[r2SCAN+rVV10] hydrogen-passivated silicon (111) surface outside the reaction site, reaction AsH2C(CH3)3(g) → AsHC(CH3)3* + H* (dissociative adsorption) at two neighbouring top atoms (bare Si and bare Si), 1.15 nm² cell: transition-state interatomic distance of the As–Si bond made in the reaction = 2.38 angstrom, transition-state interatomic distance of the H–Si bond made in the reaction = 2.21 angstrom, transition-state interatomic distance of the As–H bond broken in the reaction = 1.63 angstrom, minimum possible magnitude of the imaginary frequency at the saddle point = 226 1/cm